Computed values

At the SevenNet-0 (machine-learned potential) level, CaScCu$_2$Al$_2$ [P$\bar{3}$m1, No. 164] shows a G$_{VRH}$ of 24.63 GPa, a Young's modulus (Voigt–Reuss–Hill average) of 65.05 GPa, an elastic tensor component C$_{11}$ of 122.3 GPa, an elastic tensor component C$_{12}$ of 65.17 GPa, an elastic tensor component C$_{13}$ of 33.38 GPa and an elastic tensor component C$_{33}$ of 70.79 GPa.